SG4 run on RbNaMg2Sb2 (P4mm) finished: C33 = 17.27 GPa, C44 = 7.62 GPa, ν (Hill average) = 0.248, v_L (polycrystal) = 3.072 km/s, transverse sound velocity v_t of the polycrystalline aggregate = 1.778 km/s, Debye temperature (elastic) = 186.6 K
GGA-PBEsol run on BeHgS2 (P-4m2) finished: m_h* (harmonic average over directions) = 0.303 m_0, arithmetic mean of the Voigt and Reuss shear moduli = 31.26 GPa, modulus of elasticity (Hill average) = 82.56 GPa, C11 = 119.8 GPa, C12 = 37.99 GPa